HSE predicts that tetragonal ScMnGe (No. 139) (remark: doubtful: the cells may be in different spin or electronic states, so their differences needn't come from the stated change) has a magnetization M of 1.16 Bohr magnetons per atom.

HSE predicts that the (100) surface of CoPt8 (I4/mmm) (16.5 Å film) has a magnetization M of 0.60 Bohr magnetons per atom.

DFT-LDA predicts that a (0001)-oriented film of CoPd (about 8 Å thick ({111} on the underlying cubic axes), with Ru for the outermost Pd) has a magnetization M of 0.70 Bohr magnetons per atom.

r2SCAN+rVV10 predicts that the trigonal SrCoSeO6(11-20) surface (No. 149) (9.7 Å film) has a magnetization M of 0.22 Bohr magnetons per atom.

GGA-PBEsol gives Y2Fe3Al (P63/mmc) a magnetization M of 0.65 Bohr magnetons per atom.

r²SCAN predicts that the trigonal RbMnVBr6(11-20) surface (No. 149) (10.0 Å film) has a magnetization M of 0.78 Bohr magnetons per atom.

GGA-PBEsol predicts that the (100) surface of FePdNi (I4mm) (6.5 Å film) has a magnetization M of 1.37 Bohr magnetons per atom.

HSE predicts that tetragonal YFe4As2 (No. 136) has a magnetization M of 1.51 Bohr magnetons per atom.

r²SCAN gives the (11-20) surface of BaCo2F6 (P-31m) (8.0 Å film) a magnetization M of 0.67 Bohr magnetons per atom.

DFT-LDA predicts that the rhombohedral Ti2RhNiSb2(11-20) surface (No. 160) (10.5 Å film) has a magnetization M of 0.06 Bohr magnetons per atom.

optPBE-vdW predicts that tetragonal LaPrLi2In10 (No. 139) has a magnetization M of 0.17 Bohr magnetons per atom.

HSE predicts that the tetragonal Fe3CoNi(110) surface (No. 99) (5.2 Å film) has a magnetization M of 2.39 Bohr magnetons per atom.